Calculated properties

r2SCAN+rVV10 predicts that the ligand transfer Cl* + Hacac → acac* + HCl, which hands acac to a top Hf atom (originally bonded to 4 O and 3 Cl) on chlorinated monoclinic HfO$_{2}$(-111) surface at a Cl coverage of 9.2 nm⁻² (surface unit cell of 1.31 nm²) (remark: this method missed its lab check on barriers; a far lower form of the product probably exists; a higher saddle may lie on the way; a lower path may exist; includes the strain of a crowded layer) has a reverse barrier (from the adsorbed products) of 0.87 eV.
rev-vdW-DF2 predicts that the band of the Al-O stretch of OH bonded to Al (one mode per cell) at the reacting site before the step O-H* + SiMe3(NMe2) → O-SiMe3* + HNMe2 on amorphous Al2O3 with 7.2 OH per nm² (1.1 nm² cell) (remark: such values missed their lab check in r2SCAN+rVV10; one small patch, and a learned potential made the glass) has a harmonic wavenumber of 795 cm-1.
r2SCAN on HSE06 geometries predicts that the $\mathrm{Mg_{Ga}}$–$\mathrm{Fe_{Ga}}$ center in gallium(III) nitride (charge 0, spin 2, about Cs symmetry, nucleus: Ga with 4 N at 1.91 to 1.98 Å, 3.21 Å from the atom with the most spin, mean of 2 alike) (remark: the sign means little, as η is near 1) has a quadrupole coupling eQVzz/h of ⁶⁹Ga of 12.0 MHz.
a mean-field microkinetic model on optB88-vdW//rev-vdW-DF2 (worse than guessing on published processes) predicts that thermal ALD growth of ruthenium on the Ru(10-11) surface by sequential exposure to Ru(C$_{6}$H$_{6}$)(1,3-cyclohexadiene) and CH$_{3}$OH (doses: 10 Pa for 2 s then 100 Pa for 10 s, with 5 s purges, chd: 1,3-cyclohexadiene) (remark: this model missed its lab check; the model has no sink for the precursor's carbon, so any that stays limits growth; no growth of Ru, with solid C favoured; that may be false, as this functional puts deposition too far uphill) has a net Ru growth per cycle (100 °C) of 0.00 atoms/nm², a net Ru growth per cycle (200 °C) of 0.00 atoms/nm², a net Ru growth per cycle (300 °C) of 0.00 atoms/nm² and a net Ru growth per cycle (400 °C) of 0.00 atoms/nm².
rev-vdW-DF2 predicts that the reaction Al(CH$_{3}$)$_{3}$* → Al(CH$_{3}$)$_{2}$* + CH$_{3}$* on Al/Ir-terminated IrAl(110) precovered with 7.8 CH$_{3}$ per nm² (1.02 nm² surface supercell) (remark: this method missed its lab check on clean surfaces' barriers; the surface itself rearranges; the layer rearranges into a higher form than its reference, and a lower one may exist; getting through the layer probably has a higher barrier; no saddle was found on the path) has an energy of the proposed path's top relative to the gas-phase reactant of 1.23 eV.
LAK on r2SCAN geometries predicts that an O atom (neighbours Ga at 1.86 Å (which has 3 O), Zn at 1.93 Å (4 O), In at 2.07 Å (6 O); 3.41 Å from the defect) at an O vacancy holding one H (charge 0; as H on metal; the missing O was bonded to 1 In, 1 Ga and 1 Zn; nearest metals Ga at 1.9 Å, Zn at 1.9 Å, In at 2.5 Å, Ga at 2.6 Å and In at 2.9 Å) in a-InGaZnO$_{4}$ (remark: a learned potential made the glass; it may ionize in a larger cell; this form is never the stable one in HSE06) has a net s spin on the atom (in its PAW sphere) of 0.004 electrons and a net p spin on the atom (in its PAW sphere) of 0.064 electrons.
r2SCAN+rVV10//rev-vdW-DF2 predicts that the surface reaction SiH$_{2}$I$_{2}$* → SiHI$_{2}$* + H* on the (110) face of CsCl-type RuSi with mixed Ru–Si termination and 2.1 preadsorbed C(CH2)3 per nm² (0.97 nm² cell, tmm: trimethylenemethane) (remark: the same calculation in rev-vdW-DF2 missed its lab check on clean surfaces' barriers; the surface itself rearranges; the layer rearranges into a higher form than its reference, and a lower one may exist; the barrier may be too low, as DFT didn't follow the whole path) has a reverse activation barrier from the separately adsorbed products of 1.22 eV and an energy of the transition state relative to the gas-phase reactant of -1.34 eV.
DFT-LDA predicts that Ba-doped Sr$_{5}$Ti$_{4}$O$_{13}$ (Ruddlesden-Popper phase, 4 Sr replaced per 2 formula units) (lowest arrangement found, stress-free, space group Fmm2, the ideal Ruddlesden-Popper cell's axes a ≤ b, single domain at 0 K and fixed strain) (remark: the same calculation in r2SCAN+rVV10 missed its lab check; functionals disagree on how polar it is; seems to include a switch that may be irreversible; the cell is polar, so this may be a frozen ferroelectric's response) has a permittivity between fields of ±1 MV/cm (along b) of 177, a polarization induced by 1 MV/cm (along b, in the stiffer sense) of 12.20 μC/cm², an energy density stored at 1 MV/cm (along b, in the stiffer sense) of 4.56 J/cm³, a polarization induced by 1 MV/cm (along b, in the softer sense) of 18.96 μC/cm² and an energy density stored at 1 MV/cm (along b, in the softer sense) of 4.64 J/cm³.
r2SCAN meta-GGA predicts that a Hf atom (bonded to 4 O at 1.98 to 2.47 Å, 1 Al at 2.97 Å and 1 Ti at 3.19 Å; 3.4 Å from the defect's centre; 2.6 Å into the monoclinic HfO2(001) from the electrode's outer plane) at F on O's site (2.7 Å into the monoclinic HfO2(001) from the electrode's outer plane) in a stack of Ti$_{3}$AlC(001)/monoclinic HfO$_{2}$(001)/Ti$_{3}$AlC(001) (remark: one small model of the interface; atoms move off their sites; the stack's own moments are left out) has a Bader charge of Hf (ground state) of 1.84 e and a gain of electrons on the atom with a core hole (in the bands within about 1 eV of the Fermi level) of 0.71.
r2SCAN+rVV10 gives the reaction Si-N + HCl → Si-Cl + H-N of one molecule with one Si-N bond in Si$_{4}$O$_{5}$N$_{2}$ (amorphous) (search over bonds of this kind, lowest result) (remark: barely checked against measurements; a learned potential made the glass; probably about 0.2 eV too low, to judge by coupled cluster on molecules; the attacked bond doesn't fully break) a transition-state energy (relative to the free gas and the empty glass) of -0.41 eV.
ωB97M-V//ωB97X-D3(BJ) gives the gas-phase protolysis NbCp(CO)4 + HCl → NbCl(CO)4 + CpH (remark: this method missed its lab check on activation energies; a lower saddle may exist) an activation enthalpy at 298 K (from separated reactants, singlet path) of 145.5 kJ/mol.
rev-vdW-DF2 gives a bilayer of SnSSe (S-Sn-Se from the bottom) on PtSe2 in AbC AcB stacking (sites lettered from the bottom, anions in capitals, strained to a common lattice) (remark: not checked against measurements; rough, as the gap is nearly or fully closed) an electrostatic potential step (vacuum above minus below) of 428.9 mV, an interlayer shear mode of rigid layers of 16.1 cm-1 and an interlayer breathing mode of rigid layers of 25.4 cm-1.
transition-state theory on RPBE//r2SCAN+rVV10 gives the reaction H2(g) → H* + H* (dissociative adsorption) at the two atoms of one dimer (bare As and bare As) on adsorbate-free InAs(001)-β2(2×4) (for a top dimer in a 2.96 nm² periodic cell) (remark: r2SCAN+rVV10 missed its lab check on barriers) a log10 of the rate of crossing the barrier in s⁻¹ (from the gas at 1 Torr, per free site, 400 °C) of -11.8, a log10 of the rate of crossing the barrier in s⁻¹ (from the gas at 1 Torr, per free site, 550 °C) of -8.8 and a log10 of the rate of crossing the barrier in s⁻¹ (from the gas at 1 Torr, per free site, 700 °C) of -6.7.
HSE06 hybrid DFT gives hydrogen interstitial (H_i) in a-In-Al-Zn-O with In:Al:Zn = 3:1:2 (site-averaged over 3 sites (2 Zn around each), E$_{F}$ = CBM, vs ½H$_{2}$) (remark: a learned potential made the glass; not checked against measurements) a formation energy (charge -1, counting only the hydride at -1) of 1.07 eV.
TASK gives C on O's site near the interface of amorphous Al2O3 on amorphous InGa3Zn2O8 (1.8 Å into the amorphous InGa3Zn2O8 from interface 1) (remark: one site in one model; shallow levels aren't counted; includes a wider rearrangement of the stack; its depth differs with its charge) a stable charge with the Fermi level at the VBM of amorphous InGa3Zn2O8 of 6 e and a stable charge with the Fermi level at the CBM of amorphous InGa3Zn2O8 of 2 e.
r2SCAN with HSE06 band edges gives $\mathrm{Pt_{i}}$ in zircon-type ZrSiO$_{4}$ (remark: a lower state may be missing; spin-orbit coupling matters here, and is left out; less sure for a partly filled d or f shell; the host's gap may be too narrow) a transition level above valence band (0/-2) of 4.93 eV and a transition level below conduction band (0/-2) of 1.52 eV.